hcp erbium; r²SCAN+rVV10 (remark: 4f moments left out); local spin moment on Er 0.34 μ_B; vs measured: ordered moment 9 μB (hcp, for Er, neutron diffraction)